Computed values

PBEsol+D3(BJ) run on SnGeO₄ (Cmmm, No. 65), +2% biaxial strain in the (001) plane, other dimensions held finished: minimum optical phonon frequency ω_min at the Γ point (imaginary modes negative) = 68.38 cm⁻¹